With rev-vdW-DF2, we obtain for an ordered monolayer of C6H6O (R-OH → RO* + H*, R = phenyl, H* on a surface anion) on clean AlN(10-10) surface (4.32 × 10¹⁴ molecules/cm², 2 per cell) (remark: not checked against measurements) a reaction energy per molecule relative to the uncoated surface and gas-phase molecules (negative = favorable) of -3.51 eV and a grafting energy per unit area from the vapour onto the ungrafted surface (negative = favourable) of -15.2 eV/nm².
Calculations on the recoil ejection of O from the surface of pristine Al(110) after an uptake of 4.4 O atoms nm⁻² (PKA: outermost O with 2 O–Al bonds to the surface, direction: outward normal, cell: 0.90 nm², temperature: 0 K) with r2SCAN molecular dynamics (remark: not checked against measurements) yield an estimated outward kinetic energy Ek retained by the oxygen atom after ejection by a recoil of 10.63 eV of 0.05 eV, an estimated outward kinetic energy Ek retained by the oxygen atom after ejection by a recoil of 11.21 eV of 1.24 eV and an estimated outward kinetic energy Ek retained by the oxygen atom after ejection by a recoil of 12.25 eV of 2.68 eV.
Calculations on Rh(Me-amd)(CO)2* → Rh(CH3NC(CH3)NCH2)(CO)2* + H* on Rh(111) with 23.5 B nm⁻² preadsorbed (1.57 nm² cell, Me-amd: N,N'-dimethylacetamidinate) with r2SCAN+rVV10//rev-vdW-DF2 (remark: the same calculation in rev-vdW-DF2 missed its lab check on clean surfaces' barriers; the layer has a lower arrangement that the search missed; the surface itself rearranges; the search may have missed a lower arrangement of the layer; the slab's lower magnetic state isn't used; it binds differently on the clean surface; the clean surface's cell may differ in width) yield a change in transition-state energy from the clean surface, with both energies relative to the gas of 0.76 eV.
Calculations on a C atom (in a molecule with no bond to the surface; bonded to H, 2 C and Ru; one of 8 alike) of intact adsorbed Ru(EtCp)2 on amorphous HfO2 surface at a coverage of 6.7 OH per nm² (coverage = 0.84/nm2) with HSE06 ΔSCF on r2SCAN+rVV10 geometries (remark: its lab check passed, but had no case like this; one small patch, and a learned potential made the glass) yield a C 1s BE (vs. E_vac of the adsorbate-free surface, one-point calibration to experiment) of 289.25 eV.
With r2SCAN on r2SCAN+rVV10 geometries, we obtain for a C atom (in a molecule with no bond to the surface; bonded to 3 H and N; one of 10 alike) of intact adsorbed Ta(NMe2)5 on silanol-terminated SiO2 (α-cristobalite, (101) face) with 4.9 single ≡Si–OH sites per nm² (coverage = 0.61/nm2) (remark: at best metastable, as a reacted form is lower) a net Bader charge of the carbon atom in the ground state of 0.47 e, a C Bader charge (core-hole state, incl. hole charge) of -0.75 e, an adsorbate Bader electron gain in the core-hole state (overstates charge transfer) of 0.04 and a range (max − min) of C 1s shifts over like atoms in the initial-state approximation of 0.44 eV.
Calculations on the gas-phase abstraction HfF4 + SiCl3 → HfF3 + SiCl3F with transition-state theory with Eckart tunneling on PW6B95-D3(BJ)//ωB97X-D3(BJ) (remark: not checked against measurements; part of the path wasn't followed, so the barrier may be higher; strong spin-orbit coupling is left out) yield a log₁₀ of the rate coefficient in cm³ molecule⁻¹ s⁻¹ at 100 °C in the high-pressure limit of -16.8, a log₁₀ of the rate coefficient in cm³ molecule⁻¹ s⁻¹ at 200 °C in the high-pressure limit of -16.3, a log₁₀ of the rate coefficient in cm³ molecule⁻¹ s⁻¹ at 300 °C in the high-pressure limit of -16.0 and a log₁₀ of the rate coefficient in cm³ molecule⁻¹ s⁻¹ at 400 °C in the high-pressure limit of -15.8.
Calculations on an O atom (bonded to 2 In and 1 Ga; 2.91 Å from the defect) at interstitial H (charge -1; as H on metal; nearest metals In at 1.8 Å, In at 2.0 Å, Ga at 3.1 Å, Ga at 3.5 Å and Ga at 3.7 Å) in a-InGaO (In:Ga = 1:1) with r2SCAN (remark: not checked against measurements; a learned potential made the glass; usually not the lowest form at this charge; without the cell's charged background, about 0.2 eV higher per unit of positive charge; with the core hole its sign may differ) yield an initial-state ΔBE(O 1s) vs. the O mean in the defect-free film of -0.32 eV and an O 1s binding energy shift without final-state effects, relative to the same atom in the absence of the defect of -0.12 eV.
Calculations on aqueous-phase HF2⁻ attack cleaving the B–O linkage of a B(OH)2-OSi(OH)3 cluster representing borosilicate glass (with 4 extra explicit water molecules and 1 M etchant, via an associative route) with PBE0-D3(BJ)/SMD//B3LYP-D4 (remark: this method missed its lab check) yield a ΔGRC relative to isolated reactants (T = 25 °C) of -3.1 kJ/mol, a first transition-state free energy with respect to infinitely separated reactants (boron–fluorine bond formation and hydrogen transfer, 25 °C) of 34.4 kJ/mol, a relative Gibbs energy of the intermediate adduct (25 °C, separated reactants taken as zero) of 0.4 kJ/mol, a ΔG_TS2 (B-O breaking + H transfer, T = 25 °C, relative to the free reactants) of 31.5 kJ/mol and a Gibbs free energy of the product complex relative to the separated reactants at 25 °C of 8.0 kJ/mol.
With HSE06, we obtain for an interfacial Si dangling bond with two Si and one O neighbours at SiO2 on Si0.75Ge0.25(001) coherently strained to Si (0.7 Å into the Si0.75Ge0.25 from interface 2, total charge 0, reaction: Si• + HF → Si-F + H) (remark: one path at one site in one model; not checked against measurements) an energy of the separated products relative to the separated reactants of 0.32 eV.
Calculations on a Zn atom (bonded to 4 O at 1.92 to 2.06 Å) in amorphous In-Ga-Zn oxide (In:Ga:Zn = 1:3:6) (defect-free, quenched sample 5) with HSE06 on r2SCAN geometries (remark: such values missed their lab check; a learned potential made the glass; the sign means little, as η is near 1) yield an electric quadrupole interaction constant C_Q(⁶⁷Zn) of 14.9 MHz.
Calculations on the reaction GaCl3* + CH3CN(g) → GaCl3(CH3CN)* at a top Ga atom (originally bonded to 3 O) on bare (010) surface of β-Ga2O3 (1.37 nm^2 surface supercell) with rev-vdW-DF2//r2SCAN+rVV10 (remark: not checked against measurements; a state may be metastable; the surface is metastable, as it has a lower form) yield a reaction energy ΔE for taking up the ligand of -0.27 eV.
With HSE06, we obtain for interstitial H near the interface of SiO2 on 4H-SiC(1-100) (1.8 Å into the amorphous SiO2 from interface 2, bonded to 1 O at charge +1, bonded to 1 C at charge -1) (remark: one site in one model; the H stays a proton, with its electrons on the stack's own atoms; not converged with the cell's size; its depth differs with its charge; this method missed its lab check) a thermodynamic transition level ε(0/-1) relative to the 4H-SiC valence band maximum of 0.95 eV, a 0/-1 transition level below the CBM of 4H-SiC of 2.18 eV, a defect level (0/-1) above EV of a-SiO2 of 3.40 eV and an EC − Et (0/-1, a-SiO2) of 4.07 eV.
With r2SCAN molecular dynamics, we obtain for the recoil ejection of AlF from the surface of fluorinated Al2O3(1-102) (α phase) with 8.2 terminal and 8.2 bridging F atoms/nm² (Al at z_top − 3.19 Å (z_top = highest atom), AlF kicked as one unit along the outward normal with its shared ligands, bonded to the surface via 5 Al-O and 2 F-Al, A = 1.22 nm², T = 0 K, 21.16 eV recoil, single trajectory, fragment = kicked atoms + ligands that went with them − any that came off) a rise of the leaving fragment at t = 59.94 fs of 3.56 Å, a rise of the leaving fragment at t = 72.04 fs of 4.02 Å, a rise of the leaving fragment at t = 87.09 fs of 4.54 Å, a rise of the leaving fragment at t = 105.87 fs of 5.01 Å, a rise of the leaving fragment at t = 122.83 fs of 5.50 Å and a rise of the leaving fragment at t = 140.15 fs of 6.01 Å.
With HSE06-D3(BJ)//r2SCAN+rVV10, we obtain for the reaction O-H* + TiCl4 → O-TiCl3* + HCl (first ligand exchange) on hydroxylated monoclinic ZrO2 (-111) with terminal OH, bridging OH and H2O densities of 2.3, 2.3 and 2.3 nm⁻² respectively (slab area 1.33 nm² per cell) a calculated initial band gap Eg of the thin slab with its surface states of 5.58 eV, a position of the slab's highest filled level on the vacuum scale prior to the reaction step of -7.37 eV and a position of the initial slab's lowest empty electronic state relative to E_vac of -1.79 eV.
Calculations on a Zn atom (bonded to 4 O; 3.63 Å from the defect) at an O vacancy (charge +2; the missing O was bonded to 1 In, 1 Ga and 1 Zn; nearest metals Ga at 1.9 Å, Zn at 2.0 Å, In at 2.6 Å, Ga at 3.3 Å and Ga at 3.3 Å) in amorphous In-Ga-Zn-O (In:Ga:Zn = 2:1:2) with r2SCAN (remark: not checked against measurements; a learned potential made the glass; includes a lasting rearrangement of the glass; without the cell's charged background, about 0.2 eV higher per unit of positive charge; with the core hole its sign may differ) yield an initial-state ΔBE(Zn 1s) vs. the Zn mean in the defect-free film of -0.12 eV and a Zn 1s binding energy shift without final-state effects, relative to the same atom in the absence of the defect of 0.27 eV.
With r2SCAN+rVV10, we obtain for the polar Pca2₁ phase of Hf0.25Zr0.75O2 with 6.25 cat.% Gd and compensating vacancies on 1.56% of O sites (0 GPa, Zr23Hf7Gd2O63 quasirandom supercell, single configuration) a calculated density of 7.097 g/cm^3 and an effective phonon frequency of the polar modes of 299 1/cm.